First-principles data

HISS gives C at the Si site near the interface of nitrided SiO<sub>2</sub> over 4H-SiC(11-20) (interface 1, 3.7 Å deep in SiC (4H polytype), site with C coordination number 4) (remark: one site in one model; shallow levels aren't counted) a stable charge state in the p-type limit (E<sub>F</sub> at the top of the 4H-SiC valence band) of 1 e and a q(E<sub>F</sub> = E<sub>C</sub>), 4H-SiC of -1 e.

TASK predicts that a Si vacancy near the interface of Al2O3 on 4H-SiC(0001) (0.8 Å into the 4H-SiC from interface 1, the Si face, (0001), of 4H-SiC against Al2O3, at a site bonded to 3 C + 1 O) (remark: one site in one model; shallow levels aren't counted; the defect moves or rebonds away from this site) has a stable charge state in the p-type limit (E<sub>F</sub> at the top of the 4H-SiC valence band) of 2 e and a q(E<sub>F</sub> = E<sub>C</sub>), 4H-SiC of -4 e.